Within DFT-PBE, CrGeTe2 [Pnnm] (+0.8% biaxial strain parallel to (001)) is found to have a longest Ge bond length in the first coordination shell of 2.995 Å and an out-of-plane strain normal to (001) of -0.749 %.
Within DFT-r2SCAN, WGeSi [C2/m] (+2.4% biaxial strain parallel to (010)) is found to have a longest Ge bond length in the first coordination shell of 2.871 Å and an out-of-plane strain normal to (010) of -1.181 %.
Within DFT-PBEsol, ordered NiSi0.75Ge0.25 [Pm] (-1.2% biaxial strain parallel to (010)) is found to have a longest Ge bond length in the first coordination shell of 2.726 Å and an out-of-plane strain normal to (010) of 1.638 %.
Within DFT-PBE, ordered PtGe0.5Si0.5 [Pmc21] (-1.5% [010] uniaxial strain) is found to have a longest Ge bond length in the first coordination shell of 3.001 Å and a mean ε_trans of 0.531 %.